C6H8N2NiO4S [Cmcm] by r²SCAN+rVV10 -> average Bader volume per N atom 12.0 Å3, average Bader volume per H atom 4.3 Å3, average Bader volume per Ni atom 9.4 Å3, average Bader volume per C atom 9.8 Å3, average Bader volume per O atom 14.0 Å3, average Bader volume per S atom 3.5 Å3
HfNbMoAl [F-43m] by DFT (r2SCAN) -> average Bader volume per Hf atom 14.9 Å3, average Bader volume per Nb atom 17.5 Å3, average Bader volume per Mo atom 21.7 Å3, average Bader volume per Al atom 16.2 Å3
Pu$_3$ZnRb$_2$O$_{12}$ [No. 2] by r²SCAN+U -> average Bader volume per Rb atom 31.0 Å3, average Bader volume per Zn atom 8.4 Å3, average Bader volume per Pu atom 13.5 Å3, average Bader volume per O atom 16.1 Å3
RhRbSeS [No. 160] by DFT (r2SCAN) -> average Bader volume per Rb atom 25.6 Å3, average Bader volume per Rh atom 15.9 Å3, average Bader volume per Se atom 26.1 Å3, average Bader volume per S atom 22.7 Å3
Cs2Li2PaTe4 [C2/m] by r²SCAN+rVV10 -> average Bader volume per Cs atom 40.1 Å3, average Bader volume per Li atom 4.0 Å3, average Bader volume per Pa atom 23.7 Å3, average Bader volume per Te atom 52.0 Å3
ScTl$_2$LiF$_6$ [No. 225] by DFT (r2SCAN) -> average Bader volume per Li atom 3.4 Å3, average Bader volume per Tl atom 24.9 Å3, average Bader volume per Sc atom 8.0 Å3, average Bader volume per F atom 13.9 Å3
RbHSeO4 [P1] by DFT (r2SCAN) -> average Bader volume per Rb atom 26.7 Å3, average Bader volume per H atom 1.3 Å3, average Bader volume per Se atom 8.8 Å3, average Bader volume per O atom 18.2 Å3
Mn$_4$La$_3$CaO$_{12}$ [No. 6] by r²SCAN+U -> average Bader volume per Ca atom 11.9 Å3, average Bader volume per La atom 17.1 Å3, average Bader volume per Mn atom 7.2 Å3, average Bader volume per O atom 11.8 Å3
GaInPd$_2$Ba [No. 129] by DFT (r2SCAN) -> average Bader volume per Ba atom 26.0 Å3, average Bader volume per Pd atom 24.4 Å3, average Bader volume per In atom 22.4 Å3, average Bader volume per Ga atom 18.4 Å3
MnFe2B4 [Immm] by DFT (r2SCAN) -> average Bader volume per Mn atom 8.1 Å3, average Bader volume per Fe atom 9.0 Å3, average Bader volume per B atom 7.3 Å3
Ba$_5$Si$_6$ [No. 65] by DFT (r2SCAN) -> average Bader volume per Ba atom 30.2 Å3, average Bader volume per Si atom 29.2 Å3
HgIn2ThI6 [R3] by r²SCAN+rVV10 -> average Bader volume per Hg atom 45.7 Å3, average Bader volume per In atom 31.2 Å3, average Bader volume per Th atom 22.9 Å3, average Bader volume per I atom 52.7 Å3